Calculated properties

formula  symmetry  system  functional  result
Pb4Fe3O8Cl  P4/mmm, #123  external pressure of 12 GPa  GGA-PBEsol  calculated band gap 0.00 eV
W  Im-3m, #229  -  HSE  density of states within about 0.2 eV of the Fermi level 0.284 states/eV per atom; mean Fermi velocity 10.26 10⁵ m/s
NiFeCo6  Cmmm, #65  -  AM05  net magnetic moment 1.59 μB per atom
Pb2GeO4  P21/c, #14  -  HSE  calculated band gap 3.82 eV
VMo3  Fm-3m  at 5 GPa  LDA  volume 14.1 Å³ per atom
Ni4AgGa  Cmmm, #65  -  GGA-PBEsol  formation energy -0.04 eV per atom
CdZn2O3  P3m1, #156  (10-10) in-plane biaxial strain of +0.75%  revPBE0  calculated smallest direct gap 1.843 eV
Na2FeSnS4  Fmm2  -  GGA-PBEsol  formation energy -0.64 eV per atom